When O at the Σ3 (111)[1-10] STGB of W (bcc) (with 1.44 solute atoms per square nanometre) is calculated with RPBE (remark: the same calculation in r2SCAN missed its lab check), the solute segregation energy from its most stable site in bulk W to the most favourable segregation site (negative for exothermic segregation) is -2.97 eV.